| Compound | Space group | System | Method | Result |
|---|---|---|---|---|
| monoclinic Ti4N5 | C2/m, monoclinic | - | r²SCAN | density 4.67 g/cm³; energy above competing phases 28 meV/atom; cohesive energy 6.48 eV/atom; states at Fermi level 0.21 per eV per atom |
| orthorhombic Ca2Zn5Si | Amm2, orthorhombic | - | r²SCAN | net moment 0.00 μB/atom |
| monoclinic AgMg15Hf8O32 | Cm, monoclinic | - | HSE06 | calculated band gap 2.14 eV |
| perovskite gadolinium orthogallate | - | S_i center | r²SCAN | volume that one added S atom takes up 24.9 Å³; change of the cell's net moment with one S atom added 0.00 μB |